First-principles data

indium gallium zinc oxide (InGaZnO<sub>4</sub>) (No. 10), O<sub>i</sub>–Al<sub>Ga</sub>, Ga and Zn ordered in rows, charge +1, spin 1/2, about Cs symmetry, nucleus: O with 1 O at 1.31 Å, 1 Al at 1.95 Å and 1 In at 2.36 Å, part of the defect and with the most spin
functional: r2SCAN on HSE06 geometries
remark: in a test radical the isotropic part was over 25% off the all-electron value
¹⁷O A<sub>iso</sub>: -57.4 MHz
oxygen-17 anisotropic hyperfine constant b, defined by A∥ = a + 2b: -76.7 MHz

α-quartz SiO2 (P3221), Al on Si's site, charge 0, spin 1/2, about C1 symmetry, nucleus: O with 2 Si at 1.60 to 1.62 Å, 2.57 Å from the atom with the most spin
functional: r2SCAN on HSE06 geometries
remark: HSE06, which gave the structure, may spread the hole too far; in a test radical the isotropic part was over 25% off the all-electron value
¹⁷O A<sub>iso</sub>: -6.54 MHz
oxygen-17 anisotropic hyperfine constant b, defined by A∥ = a + 2b: -13.7 MHz

monoclinic HfO<sub>2</sub>, point defect B<sub>i</sub>, charge +2, spin 1/2, about C1 symmetry, nucleus: O with 1 B at 1.44 Å and 3 Hf at 2.20 to 2.31 Å, 1.44 Å from the atom with the most spin
functional: HSE06
remark: this charge is never the stable one
¹⁷O A<sub>iso</sub>: -17.8 MHz
oxygen-17 anisotropic hyperfine constant b, defined by A∥ = a + 2b: -6.21 MHz
Voronoi spin population of the atom: 0.040 electrons
PAW-sphere s spin population of the atom: 0.002 electrons
local p-channel spin population (PAW-sphere projection): 0.022 electrons

zircon-type HfSiO<sub>4</sub>, point defect v<sub>Hf</sub>, charge -3, spin 1/2, about Cs symmetry, nucleus: O with 1 Si at 1.63 Å and 2 Hf at 2.11 to 2.31 Å, 2.84 Å from the atom with the most spin, mean of 2 alike
functional: DD-PBE0 on HSE06 geometries
remark: this charge is never the stable one
¹⁷O A<sub>iso</sub>: -4.11 MHz
oxygen-17 anisotropic hyperfine constant b, defined by A∥ = a + 2b: -3.57 MHz
nuclear quadrupole coupling constant of ¹⁷O: 3.05 MHz
Voronoi spin population of the atom: 0.018 electrons